transition-state theory on optB88-vdW//r2SCAN+rVV10 (no better than guessing on published processes) gives the initial uptake of TaCl5 with no inhibitor on bare W(110) surface relative to amorphous SiO2 with 4.1 OH nm⁻² (precursor pressure of 10 Pa) (remark: r2SCAN+rVV10 missed its lab check on sticking probabilities; first steps on ideal surfaces, not a film's selectivity; one patch of a glass that a learned potential made; the slab has a lower form; this approach missed its lab check on selectivity; uptake on W(110) may be too high) a log10 of the uptake selectivity for W(110) over SiO2 (ratio of rates) at 250 °C of 0.0, a log10 of the uptake selectivity for W(110) over SiO2 (ratio of rates) at 400 °C of 0.1 and a log10 of the uptake selectivity for W(110) over SiO2 (ratio of rates) at 550 °C of 0.2.